First-principles data

formula, symmetry, system, functional, remark, surface energy [J/m²]
Ru2CoCuAl2, P4/mmm, "(110) surface, film 8.2 angstroms in thickness", r²SCAN, doubtful: it includes the strain energy of another functional's geometry, 2.2
V8Au, I4/mmm, "(100) surface, film 17.7 angstroms in thickness", HSE06, doubtful: it includes the strain energy of another functional's geometry, 3.0
Ga5N2As2Sb, R3m, "(11-20) surface, 7.4 Å film", r²SCAN, -, 0.0
CrB-type NbB, Cmcm, "(100) surface, film 4.9 angstroms in thickness", PET-OMat-S (machine-learned potential), -, 3.4
LaRhAsO, P4/nmm, "(100) surface, 4.1 Å film", LDA, doubtful: it includes the strain energy of another functional's geometry, 1.2
V7Ge, I4/mmm, "(100) surface, 10.5 Å film", AM05, doubtful: it includes the strain energy of another functional's geometry, 2.7
Ni2Zr2Ge3, Cmcm, "(110) surface, film 7.6 angstroms in thickness", MACE-MPA-0 (machine-learned potential), -, 1.7
Y2Sc5N7, C2/m, "(001) surface, film 14.3 angstroms in thickness", HISS+SOC, doubtful: it includes the strain energy of another functional's geometry, 2.0
Ti5WCo4, P4/mmm, "(101) surface, 11.8 Å film", r²SCAN, -, 2.8
SrNiGeN, P4/nmm, "(100) surface, film 7.5 angstroms in thickness", r²SCAN, -, 1.2
Hf2Rh2Au, P4/mbm, "(100) surface, film 11.0 angstroms in thickness", BEEF-vdW, doubtful: it includes the strain energy of another functional's geometry, 1.7
Ti2ZnN, Cmcm, "(001) surface, film 8.3 angstroms in thickness", LDA, -, 2.3
PtCu2, P-3m1, "(11-20) surface, film 6.7 angstroms in thickness", r2SCAN+SOC, doubtful: it includes the strain energy of another functional's geometry, 1.9
Y3Ru2Zn, P4/mmm, "(110) surface, film 7.2 angstroms in thickness", HSE06, doubtful: it includes the strain energy of another functional's geometry, 1.5
MgPdGa, Pnma, "(100) surface, film 11.6 angstroms in thickness", PBEsol, -, 1.2
LaAgZn2, Fm-3m, "(110) surface, film 4.8 angstroms in thickness", HISS, doubtful: it includes the strain energy of another functional's geometry, 0.8